Simulation summary

Within DFT-r2SCAN, intermetallic Ti₅IrZn₂ (space group I4/mmm) is found to have a computed band gap with spin-orbit coupling of 0.00 eV.
Within DFT-HSE06, Li2CaAu2As2 (space group R-3m) is found to have a computed band gap with spin-orbit coupling of 0.00 eV.
Ag₂Au₉Ge (silver gold germanide) (space group P4/mmm) was studied in DFT-r2SCAN, where its computed band gap with spin-orbit coupling equals 0.00 eV.
Within DFT-r2SCAN, HfTi₅C₃ (hafnium titanium carbide) (space group C2/m) is found to have a computed band gap with spin-orbit coupling of 0.00 eV.